At the r²SCAN+rVV10 level, In$_6$Se$_7$ (P2$_1$/m) shows an elastic shear modulus of 21 GPa and a Young's modulus (Y) of 55 GPa.